With r2SCAN+rVV10, we obtain for MgSnSe2 (R-3m, No. 166) a volume of 23.9 Å³/atom.
Calculations on Cs2ScGaI6 (R-3, No. 148) with r2SCAN+rVV10 yield a volume of 42.6 Å³/atom.